First-principles data

With rigid-ion Morse (force field), we obtain for orthorhombic barium zincate [Cmcm, orthorhombic] (+1% (010) biaxial strain) a strain energy per atom of 1.166 meV atom⁻¹ and an average in-plane normal stress (+ tensile, − compressive) of 1.192 GPa.
Calculations on spinel nickel germanate (-1% (001) biaxial strain) with rigid-ion Morse (force field) yield a strain energy per atom of 1.832 meV atom⁻¹ and an average in-plane normal stress (+ tensile, − compressive) of -2.949 GPa.
With r²SCAN, we obtain for cubic gallium(III) nitride (under +3% shear between [110] and [001]) a strain energy per atom of 5.156 meV atom⁻¹ and a shearing stress of 4.843 GPa.
With r²SCAN, we obtain for trigonal ordered Mg0.25Cd0.75S [P3m1, trigonal] (uniaxial [0001] strain of +3%, laterally clamped) a strain energy per atom of 6.429 meV atom⁻¹ and a uniaxial normal stress (compression negative) of 2.752 GPa.